Q: What does MACE-MPA-0 (machine-learned potential) give for ZrCdRbCsO₄ (No. 82) (remark: doubtful: the cell and its end members may not have kept one structure)?
A: The energy of mixing from Rb2CdZrO4 and Cs2CdZrO4 in the I-4 structure is 8.558 meV/atom.